* amorphous indium-zinc oxide (5:1 In:Zn), O atom (neighbours In at 2.09 Å (which has 5 O), In at 2.13 Å (5 O), In at 2.20 Å (6 O), In at 2.28 Å (5 O)), quenched structure 2, no defects, broadening of 1 eV, energy axis shifted so the ZnO peak matches experiment: r²SCAN with a full core hole (remark: such values missed their lab check; a learned potential made the glass) O K-edge onset energy (σ = 0.25 Mb) 531.36 eV, absorption-weighted mean photon energy ⟨E⟩ at the O K edge from 528 to 548 eV 538.41 eV, O K-edge XANES peak energy (peak 1 of 2) 532.9 eV, photon energy of O K-edge absorption peak 2 of 2 539.2 eV
* bare (110) face of RuAl, C atom (bonded to H, 2 C and Pt, and to Al of the surface) of intact adsorbed Pt(MeCp)Me3, θ = 1.00 nm⁻²: RPBE ΔSCF on r²SCAN+rVV10 geometries (remark: its lab check passed, but had no case like this; partly dissociated, with a bond stretched by over 18%; at best metastable, as a reacted form is lower) C 1s BE (vs. E$_{F}$, one-point calibration to experiment) 283.73 eV
* WF$_{6}$ adsorbate on a clean amorphous HfO$_{2}$ substrate, adsorbed without dissociation, 0.84/nm²: rev-vdW-DF2//r²SCAN+rVV10 (remark: not checked against measurements; one small patch, and a learned potential made the glass; at best metastable, as a reacted form is lower in r2SCAN+rVV10; a bond of the surface opens) adsorption energy, defined as E(adsorbate/surface) − E(surface) − E(free adsorbate) -2.17 eV
* slab model of the monoclinic ZrO$_{2}$ ($\bar{1}$11) surface (P21/c, free-standing, 6 cation layers), clean surfaces, 1 substitutional Ce for Zr in a 44 Å² lateral cell, dopants in the outermost cation layer: one-shot HSE06 on r²SCAN+rVV10 orbitals and geometries (remark: not checked against measurements; the k-mesh can miss a band edge) ionisation energy I for the face near the dopant sites 7.16 eV, IP (far surface) 7.54 eV, electron affinity χ on the dopant side 2.32 eV, electron affinity of the far surface 2.69 eV, calculated band gap E$_{g}$ (counting any surface states) 4.84 eV
* monoclinic zirconia, N-for-O substitution adjacent to a Mg-for-Zr substitution (N$_\text{O}$–Mg$_\text{Zr}$), charge +2, at a 3-fold site of O, C1 symmetry, atom: the defect's N, with 2 O, 1 Mg and 1 Zr as neighbours: DFT (r2SCAN) highest local vibrational mode (LVM) frequency with only this atom allowed to move 909 cm-1, middle principal Einstein frequency of the atom with the rest of the lattice held fixed 703 cm-1, Einstein-oscillator wavenumber ν̃_E for one atom vibrating along its axis of smallest force constant in an otherwise rigid lattice 372 cm-1
* perovskite BaZrO3 with 1 In for Zr and 1 interstitial H in 8 formula units, lowest arrangement found, stress-free, space group Pm, pseudocubic axes a ≤ b ≤ c, single domain at 0 K and fixed strain: DFT-PBEsol (remark: not checked against measurements) differential permittivity along b averaged over fields from −1 to +1 MV/cm 54.1, P$_{ind}$ along b (E = 1 MV/cm, stiffer sense) 4.71 μC/cm2, energy storage density at 1 MV/cm along b, in the stiffer direction 2.33 J/cm³, field-induced polarization at 1 MV/cm along b in the softer sense 4.71 μC/cm2, dielectric energy density at 1 MV/cm applied in the more easily polarised sense of the b axis 2.34 J/cm³
* cubic zinc-blende ZnS with 16.7% of the cations substituted by Mg, fully relaxed Zn$_{40}$Mg$_{8}$S$_{48}$ supercell, one special quasi-random structure: HSE06 on r²SCAN+rVV10 geometries (remark: not checked against measurements) relative energy with respect to the wurtzite phase 0.0 meV per formula unit
* amorphous gallium-zinc oxide (1:5 Ga:Zn), Ga atom (neighbours O at 1.84, 1.86 and 1.87 Å; H at 1.62 Å; nearest metal Zn at 3.04 Å; 1.62 Å from the defect) at an O vacancy holding one H (charge -1; as H on metal; the missing O was bonded to 2 Ga and 1 Zn; nearest metals Ga at 1.6 Å, Zn at 2.0 Å, Ga at 2.9 Å, Zn at 3.0 Å and Zn at 3.3 Å): r²SCAN ΔSCF (remark: not checked against measurements; a learned potential made the glass; metals trap two of the electrons, and in HSE06 such forms are almost never as stable as charge +1; without the cell's charged background, about 0.2 eV higher per unit of positive charge) XPS chemical shift ΔE$_{b}$ of the Ga 2p level relative to its mean in the defect-free film 0.48 eV
* gas-phase protolysis MoH2(EtCp)2 + CH3OH → MoH2(CH3O)(EtCp) + EtCpH, EtCpH: 1-ethylcyclopentadiene: transition-state theory with Eckart tunneling on r²SCAN-D4//ωB97X-D3(BJ) (remark: the same calculation in ωB97M-V missed its lab check on rates; part of the path wasn't followed, so the barrier may be higher) log10(k$_{∞}$/cm³ molecule⁻¹ s⁻¹) at 100 °C -32.7, log10(k$_{∞}$/cm³ molecule⁻¹ s⁻¹) at 200 °C -29.0, log10(k$_{∞}$/cm³ molecule⁻¹ s⁻¹) at 300 °C -26.6, log10(k$_{∞}$/cm³ molecule⁻¹ s⁻¹) at 400 °C -24.8
* bare Mo(110), Si atom (bonded to F and 3 C) of intact adsorbed SiMe3F, coverage 0.89 per nm²: r²SCAN+rVV10 (remark: at best metastable, as a reacted form is lower) bond distance R(Si–F) 1.65 Å, bond distance R(Si–C) 1.85 Å, Δz above the uppermost heavy atom of the adsorbate-free surface 3.8 Å
* normal Si–Si bond carrying an added Cl atom close to the Si(001)/Si$_{4}$O$_{5}$N$_{2}$ interface, 1.0 Å on the silicon side of interface no. 1: DFT (r2SCAN) (remark: one site in one model; a metastable level in HSE06; the defect moves or rebonds away from this site; its rebonding leaves an atom further out short of a bond; the same calculation in HSE06 missed its lab check) E$_{t}$ − E$_{v}$ (+1/0), Si 0.65 eV
* a shorted capacitor of polar (Pca21) Hf0.5Zr0.5O2 (111) between Ir(111) electrodes, 6 cation planes thick, ordered alloy, fcc Ir strained to fit the film, abrupt single-domain model, polarization counted from cubic fluorite, with 1 O removed for each outermost cation at its top interface, polarized toward the top interface: r²SCAN+rVV10 (remark: the same calculation in HSE06 missed its lab check) n-type Schottky barrier with polarisation pointing away from the interface 1.99 eV, electron Schottky barrier height with polarization pointing toward the interface 1.33 eV, p-type Schottky barrier with polarisation pointing away from the interface 2.56 eV, hole injection barrier at the electrode to which the polarization points 3.22 eV